Simulation summary

InGaAs2/a-HfO1.71N0.19 interface by r2SCAN with hybrid band edges (remark: a learned potential made the glass; this method failed its lab check) → conduction band offset (HfO1.71N0.19 relative to InGaAs2) 2.69 eV, valence band offset (InGaAs2 relative to HfO1.71N0.19) 2.085 eV
MnRu on amorphous Al2O3 by r²SCAN (remark: a learned potential made the glass) → Φm,vac (separated metal slab) 4.426 eV, unrelaxed interfacial separation energy per unit area 1.619 J m⁻²
Na on β-Ga2O3 (100) by r²SCAN → specific interface energy γi -2.01 J m⁻²
Fm-3m ScS (100) on top of P-3m1 ZrSe2 (0001) by r2SCAN+rVV10 with HSE06 band edges (remark: this method failed a lab check: a barrier's change between two metals on one substrate) → Schottky barrier Φn 0.13 eV, Schottky barrier Φp 0.72 eV